First-principles data

the gas-phase dissociative electron attachment e⁻ + TaCl4(dmp) → TaCl4⁻ + dmp (dmp: 3-dimethylaminopropyl) was studied in r2SCAN-D4//ωB97X-D3(BJ) (remark: not checked against measurements; a ground state's spin is unsure), where its thermochemical threshold at 0 K equals 1.32 eV.
the IF⁻ + F dissociation channel of electron attachment to an isolated IF2 molecule was studied in B2GP-PLYP-D3(BJ)//ωB97X-D3(BJ) (remark: not checked against measurements), where its thermochemical threshold at 0 K equals -0.08 eV.
the gas-phase dissociative electron attachment e⁻ + GeMe3(NSi2H6) → GeMe2(NSi2H6) + CH3⁻ was studied in r2SCAN-D4//ωB97X-D3(BJ) (remark: not checked against measurements), where its thermochemical threshold at 0 K equals 3.26 eV.
the gas-phase ion-pair formation e⁻ + GaMe2F → GaMeF⁺ + CH3⁻ + e⁻ was studied in ωB97M-V//ωB97X-D3(BJ) (remark: not checked against measurements), where its thermochemical threshold at 0 K equals 10.42 eV.
Within CCSD(T)//ωB97X-D3(BJ), the reaction PtO(OH)2(g) + e⁻ → PtO(OH)⁻(g) + OH(g) (remark: not checked against measurements; some of this molecule's thresholds have a large triples correction) is found to have a thermochemical threshold at 0 K of -0.52 eV.
the gas-phase ion-pair formation e⁻ + MgH → Mg⁺ + H⁻ + e⁻ was studied in PBE0-D3(BJ)//ωB97X-D3(BJ) (remark: not checked against measurements), where its thermochemical threshold at 0 K equals 8.30 eV.
the gas-phase ion-pair formation e⁻ + TeH(SMe) → TeH⁻ + SMe⁺ + e⁻ was studied in r2SCAN-D4//ωB97X-D3(BJ) (remark: not checked against measurements), where its thermochemical threshold at 0 K equals 9.10 eV.
Within ωB97M-V//ωB97X-D3(BJ), the gas-phase dissociative ionization e⁻ + MoMeF → MoF + CH3⁺ + 2 e⁻ (remark: not checked against measurements) is found to have a thermochemical threshold at 0 K of 12.17 eV.
Within CCSD(T)//ωB97X-D3(BJ), the gas-phase dissociative electron attachment e⁻ + GaMe(OH)2 → GaMe(OH) + OH⁻ (remark: not checked against measurements) is found to have a thermochemical threshold at 0 K of 2.80 eV.
Within PBE0-D3(BJ)//ωB97X-D3(BJ), the reaction SnF2(NH2)2(g) + e⁻ → SnF2(NH2)⁻(g) + NH2(g) (remark: not checked against measurements) is found to have a thermochemical threshold at 0 K of -0.15 eV.
Within PBE0-D3(BJ)//ωB97X-D3(BJ), the gas-phase EI fragmentation MoH2Cl4 + e⁻ → [MoHCl4]⁺ (rearrangement ion) + H + 2e⁻ (remark: not checked against measurements; the neutral has a lower form) is found to have a thermochemical threshold at 0 K of 9.54 eV.
the gas-phase dissociative ionization e⁻ + SiH2(OMe2) → SiH(OMe2) + H⁺ + 2 e⁻ was studied in ωB97M-V//ωB97X-D3(BJ) (remark: not checked against measurements), where its thermochemical threshold at 0 K equals 16.82 eV.